DFT results

With a collision-limit estimate on r²SCAN-D4//PBE0-D3(BJ), we obtain for the gas-phase reaction Cu(nacnac)(CO) → Cu(nacnac) + CO (nacnac: N,N'-dimethyl-2,4-pentanediiminato) (remark: not checked against measurements) an upper bound on log10(k∞/s⁻¹) at 200 °C of -1.8, an upper bound on log10(k∞/s⁻¹) at 300 °C of 1.6 and an upper bound on log10(k∞/s⁻¹) at 400 °C of 4.0. Calculations on the gas-phase reaction VOBr3 → VOBr2 + Br with a collision-limit estimate on r²SCAN-D4//PBE0-D3(BJ) (remark: not checked against measurements) yield an upper bound on log10(k∞/s⁻¹) at 200 °C of -15.1, an upper bound on log10(k∞/s⁻¹) at 300 °C of -9.4 and an upper bound on log10(k∞/s⁻¹) at 400 °C of -5.5. With a collision-limit estimate on r²SCAN-D4//PBE0-D3(BJ), we obtain for the gas-phase reaction BH3 → BH2 + H (remark: not checked against measurements) an upper bound on log10(k∞/s⁻¹) at 200 °C of -29.5, an upper bound on log10(k∞/s⁻¹) at 300 °C of -21.4 and an upper bound on log10(k∞/s⁻¹) at 400 °C of -15.7. Calculations on the gas-phase reaction V(nPr)4 → V(nPr)3 + nPr with a collision-limit estimate on ωB97M-V//PBE0-D3(BJ) (remark: not checked against measurements) yield an upper bound on log10(k∞/s⁻¹) at 200 °C of -0.4, an upper bound on log10(k∞/s⁻¹) at 300 °C of 3.2 and an upper bound on log10(k∞/s⁻¹) at 400 °C of 5.7. Calculations on the gas-phase reaction WI6 → WI5 + I with a collision-limit estimate on ωB97M(2)//PBE0-D3(BJ) (remark: not checked against measurements) yield an upper bound on log10(k∞/s⁻¹) at 200 °C of 11.8 and an upper bound on log10(k∞/s⁻¹) at 300 °C of 12.9. With a collision-limit estimate on PBE0-D3(BJ), we obtain for the gas-phase reaction HfCl3(OMe) → HfCl3 + OMe (remark: not checked against measurements) an upper bound on log10(k∞/s⁻¹) at 200 °C of -35.6, an upper bound on log10(k∞/s⁻¹) at 300 °C of -26.2 and an upper bound on log10(k∞/s⁻¹) at 400 °C of -19.5. Calculations on the gas-phase reaction TaF4(NH2) → TaF4 + NH2 with a collision-limit estimate on PBE0-D3(BJ) (remark: not checked against measurements) yield an upper bound on log10(k∞/s⁻¹) at 200 °C of -25.3, an upper bound on log10(k∞/s⁻¹) at 300 °C of -17.7 and an upper bound on log10(k∞/s⁻¹) at 400 °C of -12.3. Calculations on the gas-phase reaction TiCpH3 → TiCpH2 + H with a collision-limit estimate on PBE0-D3(BJ) (remark: not checked against measurements) yield an upper bound on log10(k∞/s⁻¹) at 200 °C of -6.8, an upper bound on log10(k∞/s⁻¹) at 300 °C of -2.5 and an upper bound on log10(k∞/s⁻¹) at 400 °C of 0.6. Calculations on the gas-phase reaction Ga(NMe2)2(OiPr) → Ga(NMe2)(OiPr) + NMe2 with a collision-limit estimate on CCSD(T)//PBE0-D3(BJ) (remark: not checked against measurements) yield an upper bound on log10(k∞/s⁻¹) at 200 °C of -14.7, an upper bound on log10(k∞/s⁻¹) at 300 °C of -8.8 and an upper bound on log10(k∞/s⁻¹) at 400 °C of -4.6. Calculations on the gas-phase reaction InCl2(SMe) → InCl2 + SMe with a collision-limit estimate on r²SCAN-D4//PBE0-D3(BJ) (remark: not checked against measurements) yield an upper bound on log10(k∞/s⁻¹) at 200 °C of -10.1, an upper bound on log10(k∞/s⁻¹) at 300 °C of -5.1 and an upper bound on log10(k∞/s⁻¹) at 400 °C of -1.6. With a collision-limit estimate on r²SCAN-D4//PBE0-D3(BJ), we obtain for the gas-phase reaction ZrEtCl3 → ZrEtCl2 + Cl (remark: not checked against measurements) an upper bound on log10(k∞/s⁻¹) at 200 °C of -37.7, an upper bound on log10(k∞/s⁻¹) at 300 °C of -28.2 and an upper bound on log10(k∞/s⁻¹) at 400 °C of -21.6. With a collision-limit estimate on CCSD(T)//PBE0-D3(BJ), we obtain for the gas-phase reaction SrCl2 → SrCl + Cl (remark: not checked against measurements) an upper bound on log10(k∞/s⁻¹) at 200 °C of -35.7, an upper bound on log10(k∞/s⁻¹) at 300 °C of -26.7 and an upper bound on log10(k∞/s⁻¹) at 400 °C of -20.4. Calculations on the gas-phase reaction BCl2(dmp) → BCl2 + dmp (dmp: 3-dimethylaminopropyl) with a collision-limit estimate on ωB97M-V//PBE0-D3(BJ) (remark: not checked against measurements) yield an upper bound on log10(k∞/s⁻¹) at 200 °C of -37.7, an upper bound on log10(k∞/s⁻¹) at 300 °C of -27.3 and an upper bound on log10(k∞/s⁻¹) at 400 °C of -20.0. Calculations on the gas-phase reaction Ni(CO)3(py) → Ni(CO)3 + pyridine (py: pyridine) with a collision-limit estimate on r²SCAN-D4//PBE0-D3(BJ) (remark: not checked against measurements) yield an upper bound on log10(k∞/s⁻¹) at 200 °C of 7.3, an upper bound on log10(k∞/s⁻¹) at 300 °C of 9.1 and an upper bound on log10(k∞/s⁻¹) at 400 °C of 10.4. Calculations on the gas-phase reaction [GaCl2(SH)]2 → 2 GaCl2(SH) with a collision-limit estimate on r²SCAN-D4//PBE0-D3(BJ) (remark: not checked against measurements) yield an upper bound on log10(k∞/s⁻¹) at 200 °C of 6.3, an upper bound on log10(k∞/s⁻¹) at 300 °C of 8.7 and an upper bound on log10(k∞/s⁻¹) at 400 °C of 10.4. Calculations on the gas-phase reaction Al(EtCp)3 → Al(EtCp)2 + EtCp with a collision-limit estimate on ωB97M(2)//PBE0-D3(BJ) (remark: not checked against measurements) yield an upper bound on log10(k∞/s⁻¹) at 200 °C of -9.4, an upper bound on log10(k∞/s⁻¹) at 300 °C of -4.0 and an upper bound on log10(k∞/s⁻¹) at 400 °C of -0.3.